DFT results

crystal; space group; theory; remark; result
Y3AgO6; P-1; DFT (r2SCAN); -; "high-frequency relative permittivity 5.18; phonon contribution to the static permittivity 10.3; index of refraction (n) 2.28; double refraction 0.488; below-bandgap Fresnel reflectance 0.152; electronic polarizability volume 18.7 Å³ per formula unit"
vacancy-ordered double perovskite HfCs2I6; -; hybrid DFT (HSE06); -; "high-frequency relative permittivity 3.92; index of refraction (n) 1.98; double refraction 0.000; below-bandgap Fresnel reflectance 0.108; electronic polarizability volume 45.7 Å³ per formula unit"
BaCaSe2; R-3m; r2SCAN and r2SCAN+rVV10; -; "high-frequency relative permittivity 5.05; phonon contribution to the static permittivity 6.56; index of refraction (n) 2.25; double refraction 0.020; below-bandgap Fresnel reflectance 0.147; electronic polarizability volume 16.8 Å³ per formula unit"
monoclinic RuAsTe; P21/c; DFT (r2SCAN); -; "high-frequency relative permittivity 18.1; phonon contribution to the static permittivity 7.54; index of refraction (n) 4.25; double refraction 0.441; below-bandgap Fresnel reflectance 0.383; electronic polarizability volume 12.1 Å³ per formula unit"
orthorhombic WO2F2; Pmc21; hybrid DFT (HSE06); -; "high-frequency relative permittivity 2.53; index of refraction (n) 1.59; double refraction 0.329; below-bandgap Fresnel reflectance 0.052; electronic polarizability volume 7.75 Å³ per formula unit"
orthorhombic SnInF3; Cmcm; hybrid DFT (HSE06); -; "high-frequency relative permittivity 4.26; index of refraction (n) 2.07; double refraction 0.176; below-bandgap Fresnel reflectance 0.121; electronic polarizability volume 11.5 Å³ per formula unit"
MnTiS3; R-3; r2SCAN and HSE06; -; "high-frequency relative permittivity 12.0; phonon contribution to the static permittivity 28.5; index of refraction (n) 3.46; double refraction 0.069; below-bandgap Fresnel reflectance 0.304; electronic polarizability volume 17.3 Å³ per formula unit"
triclinic MnN2S2; P-1; r2SCAN+rVV10 and PBEsol+U; -; "high-frequency relative permittivity 9.39; phonon contribution to the static permittivity 3.31; index of refraction (n) 3.07; double refraction 1.784; below-bandgap Fresnel reflectance 0.258; electronic polarizability volume 16.3 Å³ per formula unit"
monoclinic AgC12N2H8Cl; C2; r2SCAN and r2SCAN+rVV10; -; "high-frequency relative permittivity 3.56; phonon contribution to the static permittivity 0.85; index of refraction (n) 1.89; double refraction 0.524; below-bandgap Fresnel reflectance 0.094; electronic polarizability volume 27.5 Å³ per formula unit"
rhombohedral BaNb2O11As2; R-3m; DFT (r2SCAN); has imaginary modes; "high-frequency relative permittivity 3.93; index of refraction (n) 1.98; double refraction 0.124; below-bandgap Fresnel reflectance 0.108; electronic polarizability volume 29.3 Å³ per formula unit; ωLO,max 1044 cm^-1"
orthorhombic Fe3O2F2; Pmma; hybrid DFT (HSE06); -; "high-frequency relative permittivity 3.47; index of refraction (n) 1.86; double refraction 0.108; below-bandgap Fresnel reflectance 0.091; electronic polarizability volume 9.05 Å³ per formula unit"
tetragonal Sn2Ni2SrO7; I4/mmm; r2SCAN+U and HSE06; -; "high-frequency relative permittivity 4.05; phonon contribution to the static permittivity 21.4; index of refraction (n) 2.01; double refraction 0.013; below-bandgap Fresnel reflectance 0.113; electronic polarizability volume 17.2 Å³ per formula unit"
layered RhLiO2; R-3m; hybrid DFT (HSE06); -; "high-frequency relative permittivity 5.41; index of refraction (n) 2.33; double refraction 0.603; below-bandgap Fresnel reflectance 0.159; electronic polarizability volume 5.34 Å³ per formula unit"
orthorhombic GeVF4; Pmn21; hybrid DFT (HSE06); -; "high-frequency relative permittivity 2.79; index of refraction (n) 1.67; double refraction 0.046; below-bandgap Fresnel reflectance 0.063; electronic polarizability volume 7.39 Å³ per formula unit"
Sr4Zn3F14; P-62m; hybrid DFT (HSE06); -; "high-frequency relative permittivity 2.25; index of refraction (n) 1.50; double refraction 0.003; below-bandgap Fresnel reflectance 0.040; electronic polarizability volume 19.8 Å³ per formula unit"
CaAl2Si2-type BaMg2As2; P-3m1; r2SCAN and r2SCAN+rVV10; -; "high-frequency relative permittivity 7.84; phonon contribution to the static permittivity 6.32; index of refraction (n) 2.80; double refraction 0.044; below-bandgap Fresnel reflectance 0.224; electronic polarizability volume 22.2 Å³ per formula unit"